crystal & symmetry & system & functional & remark & result \\
\hline
[Fe(C4H5O6)(H2O)4]2+ = [Fe(C4H4O6)(H2O)4]+ + H+ (aqueous) & - & ligand, in any protonation state: L-tartrate & PBE0-D3(BJ)/SMD//B3LYP-D4 with no outer waters and a literature proton hydration energy & the same calculation in ωB97M-V/SMD missed its lab check; the method's mean absolute error on like measurements is 4.1 log units & pKa (25 °C) -5.6 \\
gallium(III) nitride (GaN) & - & Ir substituting for Ga, net spin 0 μB at charge +2 and 1 μB at charge +1 & DD-r²SCAN & such values missed their lab check & reorganization energy in charge state +2, from the optimized geometry of charge state +1 0.64 eV; Huang–Rhys factor on the q = +2 potential energy surface, starting from the q = +1 structure 14; effective harmonic phonon energy of the q = +2 potential energy curve in the +2/+1 configuration coordinate diagram 40 meV; reorganization energy in charge state +1, from the optimized geometry of charge state +2 0.66 eV; Huang–Rhys factor on the q = +1 potential energy surface, starting from the q = +2 structure 14; effective harmonic phonon energy of the q = +1 potential energy curve in the +2/+1 configuration coordinate diagram 41 meV \\
amorphous HfO2 with 6.7 OH/nm² & - & reaction O-H* + Hf(MeCp)2Me(OMe) → O-Hf(MeCp)2(OMe)* + CH4 (Hf(MeCp)2Me(OMe) = methoxo(methyl)bis(methylcyclopentadienyl)hafnium) at a full inhibitor layer of bis(dimethylamino)dimethylsilane (bound by SiMe2(NMe2)2 + H* → SiC4H12N* + C2H7N; 1.7 per nm²), less one molecule per cell,, 1.19 nm² cell & ωB97M-V//r²SCAN+rVV10 & not checked against measurements; a spectator ligand has slipped on or left its metal; one patch of a glass that a learned potential made & transition-state level, with the zero of energy at the separated reactants 0.39 eV; activation barrier from the adsorbed state 1.94 eV; TS energy on the inhibited surface relative to that on the uninhibited surface, each at its best site 0.88 eV; E(adsorbed products) − E(separated reactants) -2.13 eV; ΔE_r for non-interacting reactants going to non-interacting products -1.87 eV \\
hexafluorobutadiene adsorbed on amorphous Al2O3 with 7.2 OH per nm² & - & coverage 0.90 per nm², intact & RPBE-D3//r²SCAN+rVV10 & not checked against measurements; one small patch, and a learned potential made the glass; the surface is metastable, as it has a lower form & binding energy to the surface (negative if bound) -0.57 eV \\
Nb(CH3)3Cl2 adsorbed on Si-terminated NbSi2(10-12) & - & - & detailed balance with unit sticking on r²SCAN+rVV10//rev-vdW-DF2 & the same calculation in rev-vdW-DF2 missed its lab check on binding energies & log10 of the rate constant for desorption in s⁻¹ at 200 °C 4.4; log10 of the rate constant for desorption in s⁻¹ at 300 °C 7.4; log10 of the rate constant for desorption in s⁻¹ at 400 °C 9.4 \\
TiN(100) (clean surface) & - & bis(tert-butylimido)bis(dimethylamido)molybdenum adsorbed on a full inhibitor layer of bis(dimethylamino)dimethylsilane (bound by SiMe2(NMe2)2 → SiC4H12N* + C2H6N*; 1.1 per nm²), 1.78 nm² cell & optB88-vdW//r²SCAN+rVV10 & not checked against measurements & ΔE_ads for the molecularly adsorbed state (negative = stable) -1.08 eV \\
quartz (silicon dioxide) & P3221, No. 154 & Ir in an interstitial position, in its lowest form at each charge & HSE06 & not checked against measurements & defect relaxation volume for q = 0 31.5 Å^3 \\
unpassivated clean In0.5Ga0.5As(110) surface & - & reaction PH3(g) → PH2* + H* (dissociative adsorption; PH2 goes to the Ga atom and H to the As atom) at two bonded surface atoms (bare Ga and bare As), 1.46 nm² cell & transition-state theory on HSE06-D3(BJ)//r²SCAN+rVV10 & r2SCAN+rVV10 missed its lab check on barriers; one random arrangement of the alloy & log10 of the reaction rate per free site in s⁻¹ from the gas at 1 Torr and 400 °C -1.2; log10 of the reaction rate per free site in s⁻¹ from the gas at 1 Torr and 550 °C -0.4; log10 of the reaction rate per free site in s⁻¹ from the gas at 1 Torr and 700 °C 0.1; common logarithm of the rate constant in s⁻¹ for the adsorbed reactant to cross the barrier at 400 °C 2.7; common logarithm of the rate constant in s⁻¹ for the adsorbed reactant to cross the barrier at 550 °C 4.4; common logarithm of the rate constant in s⁻¹ for the adsorbed reactant to cross the barrier at 700 °C 5.7 \\